DFT results

compound, symmetry, system, expt., method, remark, surface energy σ [J m⁻²]
(010) Ge2BiSbTe5 surface, Cm, 12.3-Å-thick slab, -, GGA-PBE, -, 0.10
IrCuAl4, I422, "(100) surface, 9.1 Å film", -, GGA-PBE, -, 1.44
(110) SnHfS4 surface, Imma, 5.1-Å-thick slab, -, optB88-vdW, doubtful: it includes the strain energy of another functional's geometry, 0.52
(110) sphalerite-type CdSe surface, -, 11.0-Å-thick slab, -, r²SCAN, doubtful: it includes the strain energy of another functional's geometry, 0.36
(010) CuNiCo surface, Imm2, 3.6-Å-thick slab, -, PET-OMat-S (machine-learned potential), -, 2.10
monoclinic Ga2S3, Cc, "(010) surface, 6.6 Å film", -, AM05, doubtful: it includes the strain energy of another functional's geometry, 0.37
wurtzite GaN, P63mc, "(10-10) surface, 11.2 Å film", -, SCAN, doubtful: it includes the strain energy of another functional's geometry, 1.80
(001) rocksalt BiLu surface, Fm-3m, 15.3-Å-thick slab, -, r²SCAN, -, 0.55
(001) NbYO4 surface, P2/c, 10.5-Å-thick slab, -, MACE-MPA-0 (machine-learned potential), -, 0.84
(110) B1 ZrN surface, -, 8.1-Å-thick slab, -, GGA-PBEsol, doubtful: it includes the strain energy of another functional's geometry, 3.04
(010) Ag3O4 surface, P21/c, 9.3-Å-thick slab, -, MACE-MPA-0 (machine-learned potential), -, 0.74
AlB2-type ScB2, P6/mmm, "(11-20) surface, 7.8 Å film", -, GGA-PBEsol, -, 3.27
rhombohedral Bi, R-3m, "(0001) surface, 3.9 Å film", Bi (phase not stated): mean surface energy = 0.501 J/m² (509 to 518 K), GGA-PBEsol, -, 0.25
(100) NiTiGe2 surface, Pmn21, 9.8-Å-thick slab, -, DFT-LDA, doubtful: it includes the strain energy of another functional's geometry, 1.43
(100) Cu2Ni surface, Immm, 5.0-Å-thick slab, -, r²SCAN, doubtful: it includes the strain energy of another functional's geometry, 2.09
(111) fluorite-type Al2Pt surface, -, 3.4-Å-thick slab, -, GGA-PBEsol, -, 1.26
(001) Rh surface, -, 7.7-Å-thick slab, -, MEAM (force field), -, 2.91
CoFe, Cmmm, "(100) surface, 6.9 Å film", -, GGA-PBEsol, -, 2.91
(110) AlScN2 surface, P4/mmm, 8.6-Å-thick slab, -, GGA-PBEsol, -, 1.15
(110) chalcopyrite AlAgSe2 surface, I-42d, 4.3-Å-thick slab, -, PET-MAD-S 1.6 (machine-learned potential), -, 0.37
HgZnSSe, R3m, "(11-20) surface, 8.3 Å film", -, PBEsol+D3(BJ)+U, doubtful: it includes the strain energy of another functional's geometry, 0.52
(010) NbTaAsP surface, Imm2, 6.8-Å-thick slab, -, r²SCAN, doubtful: it includes the strain energy of another functional's geometry, 2.54
(100) SnSiO4 surface, I-4, 10.5-Å-thick slab, -, PBE+D3(BJ), doubtful: it includes the strain energy of another functional's geometry, 0.75
Cd5S3Te2, I-4m2, "(100) surface, 6.6 Å film", -, PET-OMat-S (machine-learned potential), -, 0.28